At the HSE06 level, CaSiSeO6 [P312, #149] shows an a-axis length of 4.723 Å, a unit cell dimension c of 5.115 Å, a theoretical density of 4.085 g/cm3, a mean NN distance of 1.847 Å and a mean nearest-neighbour (NN) distance of silicon for a coordination number of 6 of 1.781 Å.